harmonic transition-state theory on optB88-vdW//rev-vdW-DF2 predicts that *SiI₂ → *SiI + *I on t-MoSi₂(112) (tetragonal phase, Si-terminated) (remark: the same calculation in rev-vdW-DF2 missed its lab check on barriers) has a log10 of the reactive uptake coefficient per gas-surface collision at T = 300 °C of 0.0.
harmonic transition-state theory on rev-vdW-DF2 gives Al(CH₃)₂Cl* dissociation to Al(CH₃)₂* + Cl* over Cu-precovered (21.9 nm⁻²), Al-terminated θ-CuAl₂(001) (surface cell area 1.46 nm²) (remark: this method missed its lab check on clean surfaces' barriers; the layer has a lower arrangement that the search missed; the barrier may be too high, as the path starts above the reactants' lowest state; the surface itself rearranges; counts from the reactant's rearranged layer; the top may be too high, as its layer is in a higher form than the reactant's; the layer is metastable) a log10 of the reactive uptake coefficient per gas-surface collision at T = 300 °C of 0.0.
harmonic transition-state theory on optB88-vdW//rev-vdW-DF2 predicts that the reaction Ru(C6H6)(chd)* → Ru(cyclo[CH2CHCHCHCHCH])(C6H6)* + H* on Ru(0001) precovered with 7.5 NH per nm² (1.59 nm² cell, chd: 1,3-cyclohexadiene) (remark: the same calculation in rev-vdW-DF2 missed its lab check on clean surfaces' barriers; any barrier to entering the layer is left out; may be too fast, as any rise to the separated fragments isn't counted) has a common logarithm of the reaction probability per surface collision from the gas phase at 300 °C, layer blocking not included of -4.0.
harmonic transition-state theory on rev-vdW-DF2 predicts that the reaction Ir(EtCp)(chd)* → Ir(cyclo[C(CHCH3)CHCHCHCH])(chd)* + H* on Ir(111) precovered with 1.2 (EtCp) per nm² (1.61 nm² cell, chd: 1,3-cyclohexadiene) (remark: this method missed its lab check on clean surfaces' barriers; any barrier to entering the layer is left out; may be too fast, as any rise to the separated fragments isn't counted) has a common logarithm of the reaction probability per surface collision from the gas phase at 300 °C, layer blocking not included of -2.1.
harmonic transition-state theory on optB88-vdW//rev-vdW-DF2 predicts that the reaction HCl* → Cl* + H* on Rh(111) precovered with 6.0 N per nm² (1.01 nm² cell) (remark: the same calculation in rev-vdW-DF2 missed its lab check on clean surfaces' barriers; the layer has a lower arrangement that the search missed; the layer rearranges into a lower form than its reference; any barrier to entering the layer is left out) has a common logarithm of the reaction probability per surface collision from the gas phase at 300 °C, layer blocking not included of 0.0.
harmonic transition-state theory on r2SCAN+rVV10//rev-vdW-DF2 predicts that the decomposition of surface-bound H₂O to surface-bound OH and H on Mo(110) with 10.7 coadsorbed F atoms per nm² (surface cell area 1.12 nm²) (remark: the same calculation in rev-vdW-DF2 missed its lab check on clean surfaces' barriers; the layer has a lower arrangement that the search missed; the barrier may be too high, as the path starts above the reactants' lowest state; any barrier to entering the layer is left out) has a common logarithm of the reaction probability per surface collision from the gas phase at 300 °C, layer blocking not included of -1.0.